HfTiO4 in I-4m2, tetragonal / PBE / average volume per atom 12.9 Å³/atom
Mn2Co2N in P4/mmm, -2% biaxial strain in the (110) plane / r2SCAN / net spin moment 1.87 Bohr magnetons per atom
Ge5C7 in Cm, monoclinic, under an applied pressure of 2 GPa / PET-OMat-S (machine-learned potential) / average volume per atom 12.5 Å³/atom
CSi3 in P-4m2, tetragonal / GFN1-xTB (tight binding) / c44 89.39 GPa / polycrystalline Poisson's ratio ν (Hill average) 0.278 / hardness (Vickers, empirical estimate) 10.13 GPa / polycrystalline P-wave velocity 9.361 km/s / S-wave velocity of the polycrystalline material 5.190 km/s / elastic-constant Debye temperature TD 682.5 K
cubic BaTiO3 in Pm-3m, +2% uniaxial strain along [001], other dimensions held / PBEsol+U / electron band mass 0.63 mₑ; vs experiment: unstrained BaTiO3 (P4mm): electron mass 6.5 m_e
CuGa5Se8 in P-42m, tetragonal / PBE+D3(BJ) / theoretical band-gap energy 0.54 eV
PI3 in R-3, rhombohedral, uniaxially strained by -1% along [1-100] / rev-vdW-DF2 / E_strain 0.308 meV per atom / uniaxial stress σ (positive in tension) -0.227 GPa
tetragonal WO3 in P4/ncc, tetragonal, biaxially strained by -1.5% in the (100) plane / PBE / E_strain 3.996 meV per atom / mean biaxial stress (tension positive) -2.768 GPa